ε-oxovanadium(V) phosphate [Cc, monoclinic]
functional: GGA-PBE
remark: doubtful: it includes the strain energy of another functional's geometry
formation energy per atom: -2.2 eV atom⁻¹
experimental value: VPO5 (phase not stated): formation enthalpy = -1658.5 kJ/mol (298 K)

ordered Sn<sub>0.5</sub>Ge<sub>0.5</sub>Se<sub>0.5</sub>Te<sub>0.5</sub> [P4/mmm, tetragonal]
functional: GGA-PBE
remark: doubtful: it includes the strain energy of another functional's geometry
formation energy per atom: -0.2 eV atom⁻¹

LiCoAl<sub>2</sub> [Fm-3m, cubic]
functional: MACE-MPA-0 (machine-learned potential)
formation energy per atom: -0.4 eV atom⁻¹

ZnPbO<sub>2</sub> [P4mm, tetragonal]
functional: DFT-LDA
remark: doubtful: it relaxed to a cell whose proportions differ from the given one's by over 8%
formation energy per atom: -1.3 eV atom⁻¹

Hf<sub>4</sub>AlGeC<sub>2</sub> [P-6m2, hexagonal]
functional: AM05
formation energy per atom: -0.8 eV atom⁻¹

AlBSb<sub>2</sub> [C2/m, monoclinic]
functional: PET-OMAD-S (machine-learned potential)
remark: doubtful: it includes the strain energy of another functional's geometry
formation energy per atom: 0.3 eV atom⁻¹

Fe<sub>3</sub>Co<sub>4</sub> [R-3m, rhombohedral]
functional: PET-OMat-S (machine-learned potential)
formation energy per atom: 0.1 eV atom⁻¹

TiTaRu<sub>2</sub> [P4/mmm, tetragonal]
functional: r²SCAN
formation energy per atom: -0.6 eV atom⁻¹

SiGe [P63/mmc]
functional: GGA-PBE
formation energy per atom: 0.3 eV atom⁻¹

hexagonal barium titanium trisulfide [P6<sub>3</sub>/mmc, hexagonal]
functional: SevenNet-l3i5 (machine-learned potential)
formation energy per atom: -1.7 eV atom⁻¹

ordered Ba<sub>0.5</sub>Sr<sub>0.5</sub>MnO<sub>3</sub> [P-6m2, hexagonal], spins ferromagnetic
functional: r²SCAN
formation energy per atom: -2.6 eV atom⁻¹

ordered FeAs<sub>0.5</sub>Sb<sub>0.5</sub> [Amm2, orthorhombic]
functional: revPBE
remark: doubtful: it includes the strain energy of another functional's geometry
formation energy per atom: 0.2 eV atom⁻¹

molybdenum(IV) selenide, two-dimensional structure
functional: GGA-PBE
formation energy per atom: -0.6 eV atom⁻¹

GeHf3O8 [R3m]
functional: MACE-MPA-0 (machine-learned potential)
formation energy per atom: -3.0 eV atom⁻¹

ZrWC<sub>2</sub> [P-6m2, hexagonal]
functional: DFT-LDA
formation energy per atom: -0.5 eV atom⁻¹

antiperovskite Ti<sub>3</sub>InC
functional: GGA-PBEsol
formation energy per atom: -0.6 eV atom⁻¹